Simulation summary

compound; system; functional; remark; result
TS for inward diffusion of F at Si-terminated IrSi(011); axes b < a < c, the most weakly bound atom of an adsorbed layer of 5.1 F atoms/nm² (4 per cell), with the others left on the surface, between its most stable site on the surface and that up to 2.15 Å deep; rev-vdW-DF2; -; "Δr_max of the host atoms (due to all F in the cell) 1.71 Å; energy needed to deform the host lattice to accommodate all F atoms in the cell 2.88 eV"
B on Si's site near the interface of pseudomorphic Si0.75Ge0.25 on Si(001); 2.0 Å into the Si from interface 1, Si coordination 4; HSE06 hybrid DFT; "one site in one model; shallow levels aren't counted"; defect charge q stable over the whole Si₀.₇₅Ge₀.₂₅ bandgap -1 e
missing oxygen atom in the amorphous SnO₂ network; 20 sampled electron trap sites, EF at the CBM; HSE06 (relaxed in HSE06); "a learned potential made the glass; not checked against measurements"; "fraction of sites with stable charge state +2 90 %; fraction of sites with stable charge state 0 10 %"
normal spinel Al₂MgO₄; interstitial Co, atoms exchanged with reservoirs of the pure elements; rev-vdW-DF2 with HSE06 band edges; "a lower state may be missing; not checked against measurements"; "formation energy with the Fermi level at midgap 5.57 eV; stable charge state q at midgap EF 2 e"